First-principles data

KLaSn2O6 (space group P4/mmm, No. 123) (+1.6% equibiaxial strain in (100)) was studied in DFT (PBEsol), where its calculated VBM–CBM gap equals 1.18 eV.